According to LDA, a ScV2(110) slab (space group I4/mmm) (9.0 Å film) has a density of states within about 0.2 eV of the Fermi level of 1.351 states/eV per atom.

According to HSE06+BSE, Li2CaBr4 (space group C2/m) has a binding energy of the lowest direct exciton of 0.754 eV, an energy of the lowest bright exciton of 5.208 eV and a refractive index at 589 nm with excitons of 1.905.

According to GW (G₀W₀@r2SCAN), ordered Ga0.2Al0.8As0.4Sb0.6 (space group R3m) has a calculated widest gap near the Fermi level of 1.115 eV and a calculated gap between filled and empty levels of 1.115 eV.

According to r2SCAN+D3(BJ), PdPtIn2F12 (space group C2/m) has a mean distance from Pt to its 6 nearest neighbours of 1.963 Å and a mean distance from Pd to its 6 nearest neighbours of 2.172 Å.

At the PET-OMAD-S (machine-learned potential) level, a RuB(010) slab (space group Immm) (7.4 Å film) shows a surface energy of 3.40 J/m².

At the WC level, a MnRhTe(110) slab (space group F-43m) (6.4 Å film) (remark: doubtful: it includes the strain energy of another functional's geometry) shows a surface energy of 1.14 J/m².

According to DD-r2SCANH, KMgAgS2 (space group P2/c) has a calculated widest gap near the Fermi level of 4.354 eV and a calculated gap between filled and empty levels of 4.354 eV.

According to PBEsol, ordered Al0.75In0.25S (space group Pm) has a formation energy of -0.74 eV per atom.

According to PBEsol, WMo4Al (space group P-1) has a volume of 15.2 Å³ per atom.

At the r2SCAN+D4 level, a neutral La interstitial in La2AuGa7 (space group P-4m2) (30-atom cell) shows a density of states within about 0.4 eV of the Fermi level of 0.338 states/eV per atom.

At the HSE06 level, Cd substituting for Ti in δ′-Ti2N (space group I41/amd) (1 in 20) shows a density of states within about 0.4 eV of the Fermi level of 0.330 states/eV per atom.

At the r2SCAN level, a sheet of Hf2ZrS3Se3 (space group P31m) (1 layer) shows a hole mass (harmonic mean over directions) of 0.225 m_e.

According to HSE06, neutral V_{Y} (14-fold site) in ordered Y2AgIn0.5Ga0.5 (space group R-3m) (32-atom cell) has a density of states within about 0.4 eV of the Fermi level of 0.443 states/eV per atom.

At the r2SCAN+SOC level, Hf substituting for Zr in ZrCuGa (space group F-43m) (1 in 8) (remark: doubtful: it includes the strain energy of another functional's geometry) shows a substitution energy of 0.26 eV.

At the r2SCAN level, a Pd8Au2Te(110) slab (space group C2/m) (3.9 Å film) shows a work function of 4.87 eV.

According to r2SCAN+D4+SOC, Sr10Si10O (space group C2/m) has a density of states within about 0.4 eV of the Fermi level of 0.285 states/eV per atom.

According to PBEsol, ordered Sr0.25Ca0.75ZrO3 (space group P-42m) has a formation energy of -3.34 eV per atom.

At the r2SCAN+rVV10 level, P_{S} (next to 3 Bi) in Ge2Bi2S2Te3 (space group R3m) (1 in 8) shows a lattice constant a of 4.110 Å, a lattice constant c of 51.85 Å, a mean distance from the doped site to its 3 nearest neighbours of 2.712 Å and a change in volume per atom of -0.650 %.

According to MS1, S_{O} (site 5 of 6) in monoclinic SrNb2O6 (1 in 24) (remark: doubtful: it includes the strain energy of another functional's geometry) has a substitution energy of 3.91 eV.

At the PBEsol level, neutral V_{Ca} (site 1 of 3) in ordered Sr0.375Ca0.625 (space group R-3m) (32-atom cell) shows a density of states within about 0.4 eV of the Fermi level of 1.259 states/eV per atom.

According to HSE06, In2Ga3AlN6 (space group R3) has a lattice constant a of 5.694 Å and a lattice constant c of 15.97 Å.

According to r2SCAN, neutral Sc_{Mg} in MgScCu4 (space group F-43m) (48-atom cell) has a mean outward shift of the defect site's first shell of neighbours of 0.008 Å and a largest shift of a host atom of 0.061 Å.

At the optB88-vdW level, a nanosheet of ordered W0.2Mo0.8S2 (space group Cm) (1 layer) shows an electron affinity of 4.30 eV.

At the HSE06 level, neutral Cu_{i} in Ca2IrCuN (space group P4/mmm) (30-atom cell, from the pure elements) (remark: doubtful: it includes the strain energy of another functional's geometry) shows a formation energy of 1.24 eV.

According to r2SCAN+D3(BJ), neutral V_{Se} (site 3 of 6) in ordered In0.875Ga0.125Te0.25Se0.75 (space group Pm) (32-atom cell) has a calculated widest gap near the Fermi level of 0.535 eV and a calculated gap between filled and empty levels of 0.535 eV.

At the DD-RSH-CAM level, neutral V_{H} (2-fold site) in K2AlH5 (space group P4/mmm) (32-atom cell) (remark: doubtful) shows a calculated widest gap near the Fermi level of 2.192 eV.

According to PBEsol, a MgCu2In(110) slab (space group Fm-3m) (11.1 Å film) has a density of states within about 0.2 eV of the Fermi level of 0.296 states/eV per atom.

At the rVV10 level, WV3Se8 (space group Cm) shows a calculated band gap of 0.00 eV.

At the r2SCAN level, a PtPdSi(010) slab (space group Amm2) (3.7 Å film) shows a work function of 4.82 eV.

According to r2SCAN+SOC, neutral Pd_{Rh} (site 2 of 3) in Y4Rh3Pd (space group P4/mmm) (32-atom cell, from the pure elements) (remark: doubtful: it includes the strain energy of another functional's geometry) has a formation energy of -0.05 eV.

According to HSE06, a Fe3Co2Ni(11-20) slab (space group P3m1) (3.7 Å film) (remark: not the ground state) has a calculated band gap of 0.00 eV.

According to vdW-DF, a MgLa2(001) slab (space group Cmcm) (5.7 Å film) (remark: doubtful: the cells may differ in a second way, such as a distortion that only some of them made, so their differences needn't come from the stated change) has a density of states within about 0.2 eV of the Fermi level of 1.334 states/eV per atom.